DFT results

SiTi3 [Pm-3n] by PET-OMat-S (machine-learned potential) => formation energy -0.45 eV per atom
Ba2InZn7 [P-4m2] by PET-OMat-S (machine-learned potential) (remark: doubtful: it relaxed to a cell whose proportions differ from the given one's by over 8%) => formation energy -0.21 eV per atom
S2Se2TaV [R3m], using the TaMoS2Se2 cell parameters by r²SCAN+D3(BJ) => density of states within about 0.2 eV of the Fermi energy 0.435 states/eV per atom, spin polarization around the Fermi energy 6.78 %, maximum local spin moment 1.096 μ_B
Hf2S2Se8Sn3 [P3m1] by HSE06+D3 => a 3.754 Å, unit cell dimension c 31.50 Å, volumetric mass density 6.087 g/cm^3, average nearest-neighbor distance ⟨dNN⟩ 2.649 Å, minimum first-shell distance around Sn 2.591 Å, d_max from Sn to its first coordination shell 2.684 Å